Calculated properties

[PET-OMat-S (machine-learned potential)] tetragonal Lu2ZnIn (space group I4/mmm, #139): volume = 23 Å³ per atom
[DFT (PBEsol)] PrIrPt (space group Imma), -1% uniaxial strain along [100]: lowest optical phonon at the zone centre (negative if imaginary) = 54.29 cm⁻¹
[PET-OMAD-S (machine-learned potential)] orthorhombic Ti3CoIr2Al6 (space group Cmmm, #65), at a pressure of 20 GPa (remark: without LO-TO splitting): highest zone-center phonon frequency = 420 cm⁻¹
[r2SCAN+SOC] Cd3HgF8 (space group Pm): mean electron effective mass = 0.36 electron masses
[MACE-MPA-0 (machine-learned potential)] cubic ordered Hf0.5Zr0.5Mo2 (space group F-43m, #216) (remark: without LO-TO splitting): highest zone-center phonon frequency = 212 cm⁻¹
[DFT (r2SCAN)] orthorhombic InGa3Al2P6 (space group C222, #21): volume = 21 Å³ per atom
[DFT (PBEsol)] rhombohedral CaGa2B2O7 (space group R32, #155), at a pressure of 2 GPa (remark: without LO-TO splitting): highest zone-center phonon frequency = 1271 cm⁻¹
[HISS] orthorhombic Ba2ScO3 (space group Immm, #71), +1.5% [001] uniaxial strain: volume = 18 Å³ per atom